DFT results

Within r2SCAN-L, Ta4MoW3N4 (I4mm) (remark: doubtful: it includes the strain energy of another functional's geometry) is found to have a mixing enthalpy with respect to P4/nmm TaMoN and P4/nmm TaWN of -0.631 meV atom⁻¹.